Simulation summary

With RPBE at r2SCAN's lattice, we obtain for Ca on Hf's site next to S on O's site in monoclinic HfO2 (P21/c) (charge +4, at a 3-fold site of O, C1 symmetry, local vibrational mode: the 2nd highest of 3) (remark: its lab check passed, but had no case like this; the structure may be metastable in r2SCAN) a harmonic frequency of 820 cm-1.
Calculations on the reaction O-Co(C5H5)* + H2O2 → O-Co(OOH)* + CpH (co-reactant's ligand exchange; following O-H* + CoCp2 → O-Co(C5H5)* + CpH; the grafted Co is bonded to one O and one OH of the surface) on hydroxylated α-cristobalite SiO2(101) with 4.9 single silanols per nm² (periodic surface cell, 1.63 nm²) with transition-state theory on HSE06-D3(BJ)//r2SCAN+rVV10 (remark: r2SCAN+rVV10 missed its lab check on barriers; a lower path may exist; a spin crossing wasn't calculated; the products lie above the transition state; the reference surface isn't in its lowest form; the reference surface relaxed to a lower form; the surface rearranged as it relaxed) yield a log10[k(300 °C)/s⁻¹], starting from the adsorbed state of 9.5 and a log10[k(400 °C)/s⁻¹], starting from the adsorbed state of 10.2.